{"formula": "α-CuInSe₂", "case": "+5.4% shear strain between [001] and [100]", "xc": "HSE06 hybrid DFT", "theoretical energy gap [eV]": 0.65, "observed": "unstrained CuInSe2 (chalcopyrite, I-42d): band gap = 1.02 eV (300 K)"}